{"compound": "single Cu atom adsorbed on a two-monolayer pseudomorphic Cu film on Ru(0001)", "method": "PBEsol", "remark": "not checked against measurements; the added element's arrangement is assumed", "adatom migration barrier for hopping in the most favorable direction [eV]": 0.040, "activation barrier for atomic exchange between the adatom and the surface layer [eV]": 0.452}
{"compound": "single adatom of Ru on Co(0001) with one quarter of its top-layer sites taken by Ir", "method": "r²SCAN+rVV10", "remark": "not checked against measurements; the added element's arrangement is assumed", "adatom migration barrier for hopping in the most favorable direction [eV]": 0.405}
{"compound": "lone Cu adatom on Cu(100) precovered with 0.25 ML of S", "method": "RPBE", "remark": "not checked against measurements; the added element's arrangement is assumed", "adatom migration barrier for hopping in the most favorable direction [eV]": 0.699}
{"compound": "individual Mo ad-atom on Mo(110) whose topmost layer has one in four atoms replaced by Bi", "method": "RPBE", "remark": "not checked against measurements; the adatom is metastable, as it's lower once it enters or rearranges the surface; it may sink or react before it hops; the adatom is partly embedded, or the surface buckles under it; the added element's arrangement is assumed", "adatom migration barrier for hopping in the most favorable direction [eV]": 0.928, "E_d (hopping, second easiest direction) [eV]": 1.308, "activation barrier for atomic exchange between the adatom and the surface layer [eV]": 0.335}
{"compound": "single Bi adatom on monolayer MoS₂", "method": "HSE06//r²SCAN+rVV10", "remark": "the same calculation in r2SCAN+rVV10 missed its lab check on barriers", "adatom migration barrier for hopping in the most favorable direction [eV]": 0.005}
{"compound": "single Ru atom adsorbed on a pseudomorphic Cu bilayer on Ir(111)", "method": "PBEsol", "remark": "not checked against measurements; the adatom is metastable, as it's lower once it enters or rearranges the surface; it's partly embedded in the top layer; the added element's arrangement is assumed", "adatom migration barrier for hopping in the most favorable direction [eV]": 0.426, "activation barrier for atomic exchange between the adatom and the surface layer [eV]": 0.102}
{"compound": "a single Cu adatom on monolayer h-BN", "method": "HSE06//r²SCAN+rVV10", "remark": "the same calculation in r2SCAN+rVV10 missed its lab check on barriers", "adatom migration barrier for hopping in the most favorable direction [eV]": 0.075}
{"compound": "a single Pd adatom on bare Si(100), with buckled dimers (p(2×2))", "method": "HSE06//r²SCAN+rVV10", "remark": "the same calculation in r2SCAN+rVV10 missed its lab check on barriers", "adatom migration barrier for hopping in the most favorable direction [eV]": 0.410, "E_d (hopping, second easiest direction) [eV]": 0.466}
{"compound": "a single Cu adatom on Ta(110) under 3% of biaxial compression", "method": "r²SCAN+rVV10", "remark": "not checked against measurements", "adatom migration barrier for hopping in the most favorable direction [eV]": 0.305}
{"compound": "isolated Cu adatom on Rh(110)", "method": "r²SCAN+rVV10", "remark": "this method missed its lab check on barriers; the slab's magnetism may be an artefact", "adatom migration barrier for hopping in the most favorable direction [eV]": 0.492, "E_d (hopping, second easiest direction) [eV]": 1.261, "activation barrier for atomic exchange between the adatom and the surface layer [eV]": 0.877}
{"compound": "single adatom of Ru on W(110) with one quarter of its top-layer sites taken by Ir", "method": "r²SCAN+rVV10", "remark": "not checked against measurements; the added element's arrangement is assumed", "adatom migration barrier for hopping in the most favorable direction [eV]": 0.972}